Computed values

We ran rev-vdW-DF2//r²SCAN+rVV10 on the reaction C5H13O2Si* + H2 → C5H14O2Si + H* at a full inhibitor layer of trimethoxy(propyl)silane (bound by Si(nPr)(OMe)3 + H* → SiC5H13O2* + CH4O; 1.8 per nm²) on TiN(111) + 1 ML O (next-layer N sites) + 1/3 ML H (on O) (1.62 nm² surface unit cell) (remark: r2SCAN+rVV10 missed its lab check on layers' densities and losses) and found that its reaction energy (from the separated reactants to the adsorbed products) is 1.12 eV, its reaction energy (from the separated reactants to the separated products) is 2.05 eV and its desorption energy of the gaseous product is 0.93 eV. We ran ωB97M-V//r²SCAN+rVV10 on the reaction [C6H5N]H* + HfCl4 → [C6H5N]HfCl3* + HCl at a full inhibitor layer of aniline (bound by aniline → C6H6N* + H*; 1.7 per nm²), less one molecule per cell, on bare amorphous HfO2 surface (1.19 nm² surface unit cell) (remark: not checked against measurements; one patch of a glass that a learned potential made; the reference layer relaxed to a lower form) and found that its reaction energy (from the separated reactants to the separated products) is -1.54 eV.